## ZrSn₂S₆, neutral missing S atom (next to 2 Sn and 1 Zr) in a sheet, 27-atom supercell, elemental reference states
PBE results
remark: doubtful: it includes the strain energy of another functional's geometry
E_f: 1.39 eV

## Ti4Cr2CN (P-3m1), neutral N vacancy, 32-atom cell, from the pure elements
PET-OMat-S (machine-learned potential) results
E_f: 3.73 eV

## tetragonal HfO₂, neutral Hf self-interstitial, -3% biaxial (001) strain, 24-atom supercell, O-rich conditions
LAK results
remark: doubtful: it includes the strain energy of another functional's geometry
E_f: 19.83 eV

## In₂Ga₂AlP₅ (Cm, #8), neutral missing P atom (next to 1 Al and 3 In), 30-atom supercell, elemental reference states
PBEsol results
remark: doubtful: it includes the strain energy of another functional's geometry
E_f: 2.41 eV

## Ru₃Rh (P6̄m2, #187), neutral Rh on the Ru site (next to 12 Ru), Ru-rich limit, 36-atom supercell
PBE results
E_f: 0.18 eV

## Mg₃SeTe₂ (I4̄m2, #119), neutral missing Mg atom (next to 4 Te), 30-atom supercell, elemental reference states
PBEsol results
E_f: 3.93 eV

## K₂Se (I4/mmm, #139), neutral Se on the K site, +1.5% biaxial (001) strain, 24-atom supercell, K-rich conditions
PBEsol results
E_f: 5.66 eV

## TiNbW₂Al₁₂ (I4/mmm, #139), neutral Nb on the W site, 32-atom supercell, elemental reference states
PBE results
remark: doubtful: it includes the strain energy of another functional's geometry
E_f: -1.16 eV

## Mg₃Zn₃Se₅O (R3, #146), neutral missing Zn atom (site 2 of 3), 24-atom supercell, elemental reference states
RPBE results
remark: doubtful: it includes the strain energy of another functional's geometry
E_f: 2.90 eV

## LiPtIn2 (Fm-3m), neutral Pt-on-In antisite, 32-atom cell, from the pure elements
PBE results
E_f: -0.05 eV

## Ga₂AlInO₆ (R3, #146), neutral Al on the In site, 40-atom supercell, elemental reference states
PBE+D3 results
remark: doubtful: it includes the strain energy of another functional's geometry
E_f: -3.81 eV

## ordered Ga₀.₅Al₀.₅P (P3m1, #156), neutral missing P atom (next to 1 Al and 3 Ga), 36-atom supercell, elemental reference states
r2SCAN results
remark: doubtful
E_f: 3.95 eV

## W2MoSi6 (C222), neutral W vacancy, 36-atom cell, from the pure elements
RPBE results
remark: doubtful: it includes the strain energy of another functional's geometry
E_f: 1.92 eV

## Cd₂Zn₂S₃Se (Pm, #6), neutral missing S atom (site 3 of 3), 32-atom supercell, elemental reference states
r2SCAN results
E_f: 2.42 eV

## Al₄N₃P (P4̄3m, #215), neutral N on the P site, 64-atom supercell, elemental reference states
r2SCAN+D4 results
E_f: -3.63 eV

## LaPd₂Sb₂ (P4/nmm, #129), neutral O interstitial, 30-atom supercell, elemental reference states
r2SCAN results
E_f: -1.70 eV